Computed values

When InNaS2 in R-3m (at the lattice parameters of NaBiS2) is calculated with DFT (PBEsol), the average nearest-neighbor distance is 2.791 Å and the average of the 6 shortest interatomic distances from the In site is 2.710 Å.

We ran DFT (PBE) on a sheet of MoSeTe (uniaxially strained by +3% along a shortest lattice vector) and found that its average nearest-neighbor distance is 2.603 Å, its thickness between the outermost atoms is 3.450 Å, its distance from selenium to the closest atom in its first coordination shell is 2.550 Å, its largest Se–ligand distance in the first coordination shell is 2.575 Å and its transverse in-plane strain ε_trans is -0.716 %.

We ran PBE+D3(BJ) on Hf3S4Se2 in Cm (+1% biaxial strain in the (010) plane, other dimensions held) and found that its average nearest-neighbor distance is 2.563 Å, its distance from sulfur to the closest atom in its first coordination shell is 2.532 Å and its largest S–ligand distance in the first coordination shell is 2.553 Å.

We ran DFT (PBE) on ZrNbPb2O6 in Fm-3m (under uniaxial strain of +1.5% in the [110] direction, other dimensions fixed) and found that its average nearest-neighbor distance is 2.197 Å, its distance from niobium to the closest atom in its first coordination shell is 2.024 Å and its largest Nb–ligand distance in the first coordination shell is 2.041 Å.

When chalcopyrite MgSiN2 in I-42d (+2.25% biaxial strain in the (001) plane, other dimensions held) is calculated with DFT (PBE), the average nearest-neighbor distance is 1.875 Å, the distance from nitrogen to the closest atom in its first coordination shell is 1.781 Å and the largest N–ligand distance in the first coordination shell is 1.781 Å.

We ran DFT (PBEsol) on a sheet of TeMoO6 (+1.5% biaxial strain in its plane) and found that its average nearest-neighbor distance is 1.819 Å, its thickness between the outermost atoms is 6.248 Å and its largest Te–ligand distance in the first coordination shell is 2.002 Å.

When SnTiPb2O6 in Pmm2 (under uniaxial strain of +1% in the [100] direction, other dimensions fixed) is calculated with DFT (PBE), the average nearest-neighbor distance is 2.064 Å, the distance from lead to the closest atom in its first coordination shell is 2.511 Å and the largest Pb–ligand distance in the first coordination shell is 2.906 Å.

We ran DFT (PBE) on Pd6MoZr in Pmm2 (at the lattice parameters of ZrMoNi6) and found that its average nearest-neighbor distance is 2.556 Å and its average of the 12 shortest interatomic distances from the Pd site is 2.607 Å.

We ran DFT (PBEsol) on a sheet of SnHfS2Se2 (-1.6% in-plane biaxial strain) and found that its average nearest-neighbor distance is 2.586 Å, its thickness between the outermost atoms is 3.279 Å, its distance from hafnium to the closest atom in its first coordination shell is 2.526 Å and its largest Hf–ligand distance in the first coordination shell is 2.695 Å.

When YbCs3F6 in Fm-3m is calculated with DFT (PBE) (remark: doubtful), the average nearest-neighbor distance is 2.511 Å and the average of the 6 shortest interatomic distances from the Yb site is 2.165 Å.

We ran r2SCAN meta-GGA on BiNaTe2 in I4_1/amd ([110], [001] shear strain component = +2.25%) (remark: doubtful: the cells may differ in a second way, such as a distortion that only some of them made, so their differences needn't come from the stated change) and found that its average nearest-neighbor distance is 3.017 Å, its distance from sodium to the closest atom in its first coordination shell is 3.145 Å and its largest Na–ligand distance in the first coordination shell is 3.374 Å.

When Zn2SSe in P3m1 (+1% biaxial strain in the (0001) plane, other dimensions held) is calculated with DFT (PBE), the average nearest-neighbor distance is 2.404 Å, the distance from selenium to the closest atom in its first coordination shell is 2.466 Å and the largest Se–ligand distance in the first coordination shell is 2.498 Å.

When TaC in P-6m2 (on the lattice of MoC) is calculated with DFT (PBEsol), the average nearest-neighbor distance is 2.181 Å and the average of the 6 shortest interatomic distances from the Ta site is 2.181 Å.

When Pb3Nb2SnO9 in Cm (on the lattice of Pb3Ti2SnO9) is calculated with r2SCAN meta-GGA, the average nearest-neighbor distance is 2.112 Å and the d_avg (Nb site to first-shell neighbours) is 2.004 Å.

We ran DFT (PBE) on NbC (niobium monocarbide) in P6_3/mmc (at the lattice parameters of NbN) and found that its average nearest-neighbor distance is 2.214 Å and its average of the 6 shortest interatomic distances from the C site is 2.214 Å.

We ran DFT (PBE) on GeHf2O6 in C222 (biaxially strained by +2% in the (100) plane, cell otherwise fixed) and found that its average nearest-neighbor distance is 1.868 Å, its distance from germanium to the closest atom in its first coordination shell is 1.786 Å and its largest Ge–ligand distance in the first coordination shell is 1.786 Å.

We ran DFT (PBE) on Hf3ZrO8 in P-4m2 (at the lattice parameters of ZrTi3O8) and found that its average nearest-neighbor distance is 1.973 Å and its average of the 6 shortest interatomic distances from the Hf site is 2.002 Å.

When Cu2Au3Pd2Si3 in P2/m (under uniaxial strain of +1.6% in the [010] direction, other dimensions fixed) is calculated with DFT (PBEsol), the average nearest-neighbor distance is 2.466 Å, the distance from copper to the closest atom in its first coordination shell is 2.376 Å and the largest Cu–ligand distance in the first coordination shell is 2.882 Å.

When Nb5C6 in P6_3/mcm ([11-20], [0001] shear strain component = +3.6%) is calculated with r2SCAN meta-GGA, the average nearest-neighbor distance is 2.175 Å, the distance from niobium to the closest atom in its first coordination shell is 2.160 Å and the largest Nb–ligand distance in the first coordination shell is 2.274 Å.

We ran DFT (PBE) on TiYO3 in Pm-3m (at the lattice parameters of YAlO3) and found that its average nearest-neighbor distance is 2.013 Å and its average of the 6 shortest interatomic distances from the Ti site is 1.859 Å.

When sibirskite (CaHBO3) (biaxially strained by +2% in the (001) plane, cell otherwise fixed) is calculated with DFT (PBE), the average nearest-neighbor distance is 1.427 Å, the distance from calcium to the closest atom in its first coordination shell is 2.383 Å and the largest Ca–ligand distance in the first coordination shell is 2.475 Å.

We ran DFT (PBE) on Sn3GeO8 in Immm (+0.75% shear strain between [010] and [100]) and found that its average nearest-neighbor distance is 1.989 Å, its distance from oxygen to the closest atom in its first coordination shell is 1.936 Å and its largest O–ligand distance in the first coordination shell is 2.103 Å.

When Zr2TiO6 in I4/mmm (at the lattice parameters of HfZr2O6) is calculated with DFT (PBEsol), the average nearest-neighbor distance is 2.177 Å and the average of the 8 shortest interatomic distances from the Ti site is 2.155 Å.

We ran DFT (PBE) on AlAs (aluminum arsenide) (under uniaxial strain of -3% in the [111] direction, other dimensions fixed) and found that its average nearest-neighbor distance is 2.439 Å, its distance from aluminum to the closest atom in its first coordination shell is 2.439 Å and its largest Al–ligand distance in the first coordination shell is 2.464 Å.

We ran DFT (PBEsol) on TaWNb2O8 in Pmmm (at the lattice parameters of Nb2WVO8) and found that its average nearest-neighbor distance is 1.971 Å and its average of the 6 shortest interatomic distances from the Ta site is 2.013 Å.

When NiPdCoFe in Pmmm ([001], [100] shear strain component = +3.6%) is calculated with DFT (PBEsol), the average nearest-neighbor distance is 2.518 Å, the distance from nickel to the closest atom in its first coordination shell is 2.518 Å and the largest Ni–ligand distance in the first coordination shell is 2.610 Å.

When Pb3SiGe4 in P3m1 (at the lattice parameters of Sn3SiGe4) is calculated with DFT (PBEsol), the average nearest-neighbor distance is 2.511 Å and the average of the 4 shortest interatomic distances from the Pb site is 2.660 Å.

When Sn3Ge4Si3 in R3m (+5.4% shear strain between [1-100] and [0001]) is calculated with DFT (PBEsol), the average nearest-neighbor distance is 2.495 Å, the distance from silicon to the closest atom in its first coordination shell is 2.384 Å and the largest Si–ligand distance in the first coordination shell is 2.596 Å.

We ran DFT (PBEsol) on a sheet of SnTaS4 (+2% in-plane biaxial strain) and found that its average nearest-neighbor distance is 2.486 Å, its thickness between the outermost atoms is 2.809 Å, its distance from tantalum to the closest atom in its first coordination shell is 2.446 Å and its largest Ta–ligand distance in the first coordination shell is 2.485 Å.

When NiPdSi2 in P2_1/m (biaxially strained by +2% in the (001) plane, cell otherwise fixed) is calculated with DFT (PBE), the average nearest-neighbor distance is 2.373 Å, the distance from palladium to the closest atom in its first coordination shell is 2.473 Å and the largest Pd–ligand distance in the first coordination shell is 2.909 Å.

We ran DFT (PBE) on ZnSiO3 in R32 (+3.6% uniaxial strain along [0001], other dimensions held) and found that its average nearest-neighbor distance is 1.871 Å, its distance from silicon to the closest atom in its first coordination shell is 1.818 Å and its largest Si–ligand distance in the first coordination shell is 1.889 Å.

We ran DFT (PBEsol) on Sn2GePb5 in Pmm2 (biaxially strained by +3% in the (001) plane, cell otherwise fixed) and found that its average nearest-neighbor distance is 2.875 Å, its distance from tin to the closest atom in its first coordination shell is 2.791 Å and its largest Sn–ligand distance in the first coordination shell is 2.984 Å.